Simulation summary

crystal  system  theory  remark  E_B(Zr 3d5/2) (adsorbate-free surface E_vac = 0, calibrated to one experimental line) [eV]
hydroxylated m-ZrO2(-111) at a bridging OH coverage of 4.5 nm⁻²  surface Zr atom (bonded to 6 O, and to O of the adsorbate; 1.7 Å below the adsorbate-free surface's top heavy atom) beside reacted CF3COOH (split into C2F3O2 (on Zr) and H (on O)), adsorbed at an areal density of 0.75/nm²  r2SCAN ΔSCF on r2SCAN+rVV10 geometries  its lab check passed, but had no case like this; its calibration, in a metal, may not carry over; other products may be lower; less sure for a transition metal in a compound  186.31